PdCrGeO6 in P42nm by r2SCAN meta-GGA => m* of holes parallel to the (001) plane 9.7 m_0, mh* along c 16 m_0
TbCoO3 in Pnma by r2SCAN+U => b-axis hole effective mass 4.9 m_0, hole effective mass along [100] 5.6 m_0, mh* along c 9.6 m_0
Pr2Ti2O5S2 in I4/mmm by r2SCAN meta-GGA => m* of holes parallel to the (001) plane 0.46 m_0
defect chalcopyrite HgAl2Se4 by r2SCAN meta-GGA => m* of holes parallel to the (001) plane 1.8 m_0, mh* along c 1.3 m_0
AuSe2O5 in C2/c by r2SCAN+rVV10 => valence-band hole effective mass at an angle of 16° to c 1.5 m_0, hole effective mass at 16 degrees from the direction perpendicular to the bc plane 2.8 m_0, b-axis hole effective mass 3.6 m_0
C11H16N2O3 in P-1 by r2SCAN+rVV10 => [1−10] hole mass 1.3 m_0
YScTeO6 in P-31c by r2SCAN meta-GGA => m* of holes parallel to the (001) plane 6.5 m_0, mh* along c 4.8 m_0
ordered Rb0.5K0.5I in R-3m by r2SCAN+rVV10 => m* of holes parallel to the (001) plane 2.4 m_0, mh* along c 2.4 m_0
C5H8N4O2 in Pca21 by r2SCAN+rVV10 => mh* along c 12 m_0, hole effective mass along [100] 32 m_0
In2GeSe4 in C2/m by r2SCAN+rVV10 => m* of holes at 7° from the a-axis 0.23 m_0, b-axis hole effective mass 0.23 m_0, effective hole mass along a direction tilted 7° from the normal to the a–b plane 1.9 m_0
CaVF7 in P21/m by r2SCAN meta-GGA => b-axis hole effective mass 8.8 m_0, effective mass of holes in a direction inclined at 20° to [10−1] 9.4 m_0, effective mass of holes in a direction inclined at 5° to [101] 11 m_0
Tl3NbBr2F6 in P-3m1 by r2SCAN meta-GGA => m* of holes parallel to the (001) plane 0.63 m_0, mh* along c 0.33 m_0